* AgLi5AlSn (R3m): revTPSS near-Fermi-level density of states (DOS, window half-width ≈ 0.4 eV) 0.325 states/eV per atom
* Fe3Co3O8 (No. 166), vanadium dopant on a Fe site (6-fold site), 1 in 6: PBEsol (remark: doubtful) near-Fermi-level density of states (DOS, window half-width ≈ 0.4 eV) 0.669 states/eV per atom, spin polarization near the Fermi level -81.38 %, total spin moment per cell 15 μ_B, maximum atom-resolved spin moment 3.389 μ_B
* LiTi2O4 (No. 141): PBE near-Fermi-level density of states (DOS, window half-width ≈ 0.4 eV) 0.342 states/eV per atom
* CaMg4Y (No. 216), Cd_Mg, 1 in 16: r²SCAN near-Fermi-level density of states (DOS, window half-width ≈ 0.4 eV) 0.691 states/eV per atom